Calculated properties

According to r2SCAN+D3(BJ)-ATM, tetragonal C$_6$H$_8$FNO$_2$ in P4$_1$ has a calculated smallest direct gap of 5.943 eV.
According to r2SCAN, KCN in R3m (at 10 GPa) has a m$_e$* of 0.72 m₀.